Simulation summary

When CsLi2(OH)3 [P21/m] is calculated with r2SCAN, the depth of the self-trapped hole's level is 2.67 eV and the hole self-trapping energy is 1.13 eV.